Computed values

We ran GGA-PBE on rhombohedral LaO₆ScY₂ in R3 and found that its elastic constant C13 is 86.59 GPa, its elastic constant C33 is 166.1 GPa, its elastic constant C44 is 55.00 GPa, its Poisson's ratio (Hill average) is 0.318, its longitudinal speed of sound in a polycrystal is 6.347 km/s and its transverse speed of sound in a polycrystal is 3.278 km/s.
When In2GaAlS6 in P-6m2 is calculated with PBE+D3(BJ)-ATM, the elastic constant C13 is 46.15 GPa, the elastic constant C33 is 150.3 GPa, the elastic constant C44 is 40.02 GPa, the Poisson's ratio (Hill average) is 0.336, the longitudinal speed of sound in a polycrystal is 5.397 km/s and the transverse speed of sound in a polycrystal is 2.685 km/s.
We ran GGA-PBE on hexagonal CsHgSb in P6₃/mmc (remark: doubtful) and found that its elastic constant C13 is 6.14 GPa, its elastic constant C33 is 24.14 GPa and its elastic constant C44 is 7.64 GPa.
When trigonal HfS₄Sn in P3m1 is calculated with rev-vdW-DF2, the elastic constant C13 is 10.09 GPa, the elastic constant C33 is 33.55 GPa, the elastic constant C44 is 7.79 GPa and the Poisson's ratio (Hill average) is 0.244.
When hexagonal AsI₂RbSr₂ in P6̄m2 is calculated with GGA-PBEsol, the elastic constant C13 is 12.09 GPa, the elastic constant C33 is 46.72 GPa and the elastic constant C44 is 14.23 GPa.
When Al2SeS in R3m is calculated with PBE+D3(BJ), the elastic constant C13 is 9.46 GPa, the elastic constant C33 is 36.30 GPa and the elastic constant C44 is 9.02 GPa.
We ran GGA-PBEsol on tetragonal Ru₂TiW in P4/mmm and found that its elastic constant C13 is 227.7 GPa, its elastic constant C33 is 375.9 GPa, its elastic constant C44 is 120.8 GPa, its Poisson's ratio (Hill average) is 0.322, its longitudinal speed of sound in a polycrystal is 5.855 km/s and its transverse speed of sound in a polycrystal is 3.002 km/s.
We ran GGA-PBEsol on rhombohedral Cu₃NaO₂ in R3̄m and found that its elastic constant C13 is 61.90 GPa, its elastic constant C33 is 79.97 GPa, its elastic constant C44 is 5.89 GPa, its Poisson's ratio (Hill average) is 0.457, its longitudinal speed of sound in a polycrystal is 4.202 km/s and its transverse speed of sound in a polycrystal is 1.180 km/s.
We ran GGA-PBEsol on tetragonal O₃SnTi and found that its elastic constant C13 is 61.11 GPa, its elastic constant C33 is 56.50 GPa, its elastic constant C44 is 28.25 GPa, its Poisson's ratio (Hill average) is 0.286, its longitudinal speed of sound in a polycrystal is 4.821 km/s and its transverse speed of sound in a polycrystal is 2.640 km/s.
When tetragonal C₅Si₄Sn in I4̄ is calculated with GFN1-xTB (tight binding), the elastic constant C13 is 139.4 GPa, the elastic constant C33 is 302.9 GPa, the elastic constant C44 is 157.3 GPa, the Poisson's ratio (Hill average) is 0.242, the Vickers hardness (empirical estimate) is 18.16 GPa and the longitudinal speed of sound in a polycrystal is 9.208 km/s.
When trigonal CsF₆HfTl in P3m1 is calculated with WC, the elastic constant C13 is 23.91 GPa, the elastic constant C33 is 43.10 GPa and the elastic constant C44 is 13.22 GPa.
When tetragonal PbSi₉ in I4̄ is calculated with GGA-PBE, the elastic constant C13 is 50.67 GPa, the elastic constant C33 is 133.1 GPa, the elastic constant C44 is 65.20 GPa, the Poisson's ratio (Hill average) is 0.218, the longitudinal speed of sound in a polycrystal is 6.564 km/s and the transverse speed of sound in a polycrystal is 3.941 km/s.
When trigonal AlAs₅Ga₅P in P3m1 is calculated with GGA-PBEsol, the elastic constant C13 is 30.96 GPa, the elastic constant C33 is 159.3 GPa, the elastic constant C44 is 34.92 GPa, the Poisson's ratio (Hill average) is 0.250, the Vickers hardness (empirical estimate) is 6.535 GPa and the longitudinal speed of sound in a polycrystal is 5.167 km/s.
We ran GGA-PBEsol on tetragonal I₂Li₄Se₂Sr in P4/mmm and found that its elastic constant C13 is 15.61 GPa, its elastic constant C33 is 33.60 GPa, its elastic constant C44 is 7.39 GPa, its Poisson's ratio (Hill average) is 0.308, its longitudinal speed of sound in a polycrystal is 3.305 km/s and its transverse speed of sound in a polycrystal is 1.740 km/s.
We ran DFT-LDA on 1T-niobium disulfide and found that its elastic constant C13 is 20.90 GPa, its elastic constant C33 is 82.25 GPa, its elastic constant C44 is 34.38 GPa and its Poisson's ratio (Hill average) is 0.191.
When trigonal PtTe₂ (platinum ditelluride) in P3̄m1 is calculated with DFT-LDA, the elastic constant C13 is 50.90 GPa, the elastic constant C33 is 74.66 GPa, the elastic constant C44 is 41.39 GPa, the Poisson's ratio (Hill average) is 0.285, the longitudinal speed of sound in a polycrystal is 3.450 km/s and the transverse speed of sound in a polycrystal is 1.892 km/s.
When tetragonal F₂SSn in P4/mmm is calculated with GGA-PBEsol, the elastic constant C13 is 1.08 GPa, the elastic constant C33 is 165.3 GPa, the elastic constant C44 is 19.17 GPa, the Poisson's ratio (Hill average) is 0.270, the longitudinal speed of sound in a polycrystal is 5.282 km/s and the transverse speed of sound in a polycrystal is 2.967 km/s.
We ran GGA-PBE on trigonal HgS₂Zn in P3m1 and found that its elastic constant C13 is 38.50 GPa, its elastic constant C33 is 115.0 GPa and its elastic constant C44 is 19.25 GPa.
When rhombohedral Cd₃S₃SeZn in R3m is calculated with GGA-PBEsol, the elastic constant C13 is 44.47 GPa, the elastic constant C33 is 102.1 GPa, the elastic constant C44 is 17.12 GPa, the Poisson's ratio (Hill average) is 0.357, the longitudinal speed of sound in a polycrystal is 4.233 km/s and the transverse speed of sound in a polycrystal is 1.995 km/s.
We ran PBE+D3(BJ) on In4Se3S in P3m1 and found that its elastic constant C13 is 12.56 GPa, its elastic constant C33 is 37.09 GPa and its elastic constant C44 is 8.80 GPa.
We ran GGA-PBEsol on rhombohedral AgLuS₂ in R3̄m and found that its elastic constant C13 is 59.99 GPa, its elastic constant C33 is 91.70 GPa, its elastic constant C44 is 5.28 GPa and its Poisson's ratio (Hill average) is 0.400.
When RuCoAl2 in P4/mmm is calculated with GGA-PBEsol, the elastic constant C13 is 144.3 GPa, the elastic constant C33 is 342.4 GPa, the elastic constant C44 is 134.2 GPa, the Poisson's ratio (Hill average) is 0.258, the longitudinal speed of sound in a polycrystal is 7.060 km/s and the transverse speed of sound in a polycrystal is 4.031 km/s.
When rhombohedral AlIn₂O₆Sc in R3 is calculated with vdW-DF-C09, the elastic constant C13 is 111.2 GPa, the elastic constant C33 is 234.3 GPa, the elastic constant C44 is 71.67 GPa, the Poisson's ratio (Hill average) is 0.316, the longitudinal speed of sound in a polycrystal is 6.935 km/s and the transverse speed of sound in a polycrystal is 3.598 km/s.
When Al2TeSe in R3m is calculated with PBE+D3(BJ), the elastic constant C13 is 10.67 GPa, the elastic constant C33 is 33.33 GPa, the elastic constant C44 is 9.00 GPa and the Poisson's ratio (Hill average) is 0.249.
When trigonal AlGaInP₃ in P3m1 is calculated with GGA-PBEsol, the elastic constant C13 is 41.90 GPa, the elastic constant C33 is 153.1 GPa, the elastic constant C44 is 36.22 GPa, the Poisson's ratio (Hill average) is 0.274, the Vickers hardness (empirical estimate) is 6.276 GPa and the longitudinal speed of sound in a polycrystal is 5.889 km/s.
We ran GGA-PBE on hexagonal Al₂Ca in P6/mmm (relaxed from P6/mmm) and found that its elastic constant C13 is 29.91 GPa, its elastic constant C33 is 40.96 GPa, its elastic constant C44 is 43.73 GPa, its Poisson's ratio (Hill average) is 0.178, its longitudinal speed of sound in a polycrystal is 6.489 km/s and its transverse speed of sound in a polycrystal is 4.061 km/s.
When tetragonal GeHfO₈TiZr in I4̄ is calculated with GGA-PBEsol, the elastic constant C13 is 128.3 GPa, the elastic constant C33 is 327.8 GPa and the elastic constant C44 is 36.90 GPa.
We ran GGA-PBE on tetragonal Al₂BaHfO₆ in P4/mmm and found that its elastic constant C13 is 104.7 GPa, its elastic constant C33 is 317.3 GPa, its elastic constant C44 is 135.3 GPa, its Poisson's ratio (Hill average) is 0.238, its longitudinal speed of sound in a polycrystal is 6.883 km/s and its transverse speed of sound in a polycrystal is 4.038 km/s.
We ran optB88-vdW on tetragonal C₂TaV in P4/mmm (with the lattice vectors of TaNbC₂) and found that its elastic constant C13 is 91.40 GPa, its elastic constant C33 is 410.5 GPa, its elastic constant C44 is 155.1 GPa, its Poisson's ratio (Hill average) is 0.186, its longitudinal speed of sound in a polycrystal is 6.633 km/s and its transverse speed of sound in a polycrystal is 4.120 km/s.
We ran GGA-PBEsol on hexagonal TaN (tantalum nitride) in P6₃/mmc and found that its elastic constant C13 is 189.9 GPa, its elastic constant C33 is 679.3 GPa, its elastic constant C44 is 230.5 GPa, its Poisson's ratio (Hill average) is 0.238, its longitudinal speed of sound in a polycrystal is 6.585 km/s and its transverse speed of sound in a polycrystal is 3.862 km/s.
When trigonal AlAs₃BGa in P3m1 is calculated with r²SCAN, the elastic constant C13 is 40.57 GPa, the elastic constant C33 is 206.0 GPa, the elastic constant C44 is 49.79 GPa, the Poisson's ratio (Hill average) is 0.232, the Vickers hardness (empirical estimate) is 8.362 GPa and the longitudinal speed of sound in a polycrystal is 5.842 km/s.
We ran GGA-PBEsol on AlB2-type niobium diboride and found that its elastic constant C13 is 195.4 GPa, its elastic constant C33 is 466.5 GPa, its elastic constant C44 is 238.8 GPa, its Poisson's ratio (Hill average) is 0.207, its longitudinal speed of sound in a polycrystal is 9.248 km/s and its transverse speed of sound in a polycrystal is 5.622 km/s.